- W5Mo3 (space group R32), neutral N interstitial, 32-atom cell, W-rich: OFR2 (remark: doubtful: it includes the strain energy of another functional's geometry) energy of formation -0.04 eV
- Ga8PAs7 (space group Cmm2), neutral As-on-Ga antisite (site 4 of 4), 32-atom cell, from the pure elements: r²SCAN+SOC (remark: doubtful: it includes the strain energy of another functional's geometry) energy of formation 2.51 eV
- Sn3Ru2Ti3 (space group P-62m), neutral Ru antisite on the Ti site (RuTi), 24-atom host supercell, chemical potentials taken from the elemental phases: DFT (PBEsol) energy of formation 1.73 eV
- Cu4Y4K2Se9 (space group C2/m), neutral missing Se atom (VSe) (site 2 of 5), 38-atom host supercell, chemical potentials taken from the elemental phases: DFT (LDA) (remark: doubtful: it includes the strain energy of another functional's geometry) energy of formation 3.80 eV
- Cd5MgTe6 (space group R3), neutral missing Cd atom (VCd) (site 3 of 3), 24-atom host supercell, chemical potentials taken from the elemental phases: r²SCAN+D3(BJ) energy of formation 3.13 eV
- scandium orthovanadate (space group P2/c), neutral vanadium antisite on the Sc site, 48-atom host supercell, chemical potentials taken from the elemental phases: DFT (r2SCAN) energy of formation 3.59 eV
- Al2Ga4P3As3 (space group Pm), neutral P antisite on the As site (PAs) (site 2 of 3), 24-atom host supercell, chemical potentials taken from the elemental phases: r²SCAN+D3(BJ) (remark: doubtful: it includes the strain energy of another functional's geometry) energy of formation -0.14 eV
- PbBa2B6O12 (space group R-3), neutral Pb antisite on the Ba site (PbBa), 42-atom host supercell, chemical potentials taken from the elemental phases: MACE-MPA-0 (machine-learned potential) energy of formation 4.39 eV
- Ge8S3Se5 (space group P1), neutral missing Ge atom (VGe) (site 1 of 6), 32-atom host supercell, chemical potentials taken from the elemental phases: PET-OMat-S (machine-learned potential) (remark: doubtful: it includes the strain energy of another functional's geometry) energy of formation 1.02 eV
- MoW (space group R3), neutral missing Mo atom (VMo) (12-fold site), 32-atom supercell, Mo-rich conditions: PET-MAD-S 1.6 (machine-learned potential) energy of formation 3.02 eV
- Ga4CoCa (space group P21/m), neutral native Ca interstitial (Ca_i), 24-atom host supercell, chemical potentials taken from the elemental phases: DFT (r2SCAN) (remark: doubtful) energy of formation 1.34 eV
- TaPtTe5 (space group P21/m), neutral Ta vacancy, 28-atom cell, from the pure elements: DFT (r2SCAN) (remark: doubtful: it includes the strain energy of another functional's geometry) energy of formation 3.23 eV
- FeMn4Ge3 (space group P-31m), neutral native Mn interstitial (Mn_i), 32-atom host supercell, chemical potentials taken from the elemental phases: MACE-MPA-0 (machine-learned potential) energy of formation 0.61 eV
- MgPbSSe (space group P-6m2), neutral S-on-Se antisite, 32-atom cell, from the pure elements: rVV10 energy of formation -0.46 eV
- GeSi15 (space group R3), neutral Si vacancy (site 6 of 7), 32-atom cell, Si-rich: DFT (PBEsol) (remark: doubtful: the cell isn't fully relaxed) energy of formation 1.64 eV
- Ge2SeTe (space group R3m), neutral Ge antisite on the Se site (GeSe), 28-atom host supercell, chemical potentials taken from the elemental phases: N12 (remark: doubtful: it includes the strain energy of another functional's geometry) energy of formation 1.69 eV
- SnNb3S6 (space group P6322), neutral S antisite on the Sn site (SSn), 40-atom host supercell, chemical potentials taken from the elemental phases: DFT (PBEsol) energy of formation 2.33 eV
- AlMnTlF6 (space group P312), neutral H interstitial defect (H_i), 27-atom host supercell, chemical potentials taken from the elemental phases: DFT (LDA) (remark: doubtful: it includes the strain energy of another functional's geometry) energy of formation 1.26 eV
- Ta2Se3Te (space group P-6m2), neutral missing Se atom (VSe) (site 2 of 3), 36-atom host supercell, chemical potentials taken from the elemental phases: r²SCAN+D3(BJ) energy of formation 2.60 eV
- Heusler SnNi2Nb, neutral Sn antisite on the Nb site (SnNb), 32-atom host supercell, chemical potentials taken from the elemental phases: SevenNet-l3i5 (machine-learned potential) energy of formation 0.80 eV
- CuZr4C2 (space group Cmcm), neutral Cu antisite on the Zr site (CuZr) (next to 3 C), 28-atom host supercell, chemical potentials taken from the elemental phases: hybrid DFT (HSE06) (remark: doubtful: it includes the strain energy of another functional's geometry) energy of formation 3.12 eV
- Ru2BaBP (space group I4mm), neutral missing Ba atom (VBa), 25-atom host supercell, chemical potentials taken from the elemental phases: hybrid DFT (HSE06) (remark: doubtful: it includes the strain energy of another functional's geometry) energy of formation 3.41 eV
- LaKGeSe4 (space group P21), neutral native K interstitial (K_i), 28-atom host supercell, chemical potentials taken from the elemental phases: MACE-MPA-0 (machine-learned potential) energy of formation -1.00 eV
- CaWO4 (space group P2/c), neutral W vacancy, 24-atom cell, from the pure elements: r²SCAN+D3(BJ) energy of formation 13.50 eV